{"formula": "a single Rh adatom at a B step (with a triangular microfacet), with Ge in every second site of its edge, of Rh(111)", "xc": "transition-state theory on PBEsol", "remark": "the same calculation in r2SCAN+rVV10 missed its lab check on barriers; the adatom is metastable, as it's lower once it enters or rearranges the surface; the added element's arrangement is assumed", "rate per path of hopping on the terrace (25 °C) [s⁻¹]": 1.1e+09, "rate per path of hopping on the terrace (100 °C) [s⁻¹]": 5e+09, "rate per path of hopping on the terrace (250 °C) [s⁻¹]": 2.8e+10, "rate per path of hopping on the terrace (400 °C) [s⁻¹]": 7.4e+10}